Q: What does TASK on r²SCAN geometries give for heavily germanium-doped 3C-SiC (F-43m, doping concentration 3.0×10²¹ cm⁻³, 6.25% C-site substitution) (periodic array of neutral dopants, at the undoped r2SCAN lattice, no spin-orbit coupling) (remark: not checked against measurements)?
A: The mean energy of the Ge p level in the valence band (above the valence band edge) is -0.71 eV, the bottom of the Ge p level in the valence band (above the valence band edge) is -1.11 eV, the top of the Ge p level in the valence band (above the valence band edge) is -0.28 eV, the filling of the Ge p level in the valence band is 100 % and the share on Ge of the Ge p level in the valence band is 31 %.